Calculated properties

## monoclinic hafnium titanate (space group Pc), -0.75% uniaxial strain parallel to [001]
r2SCAN meta-GGA results
calculated minimum vertical band gap: 3.840 eV

## TiHf2O6 (space group C222)
rev-vdW-DF2+U results
calculated minimum vertical band gap: 4.569 eV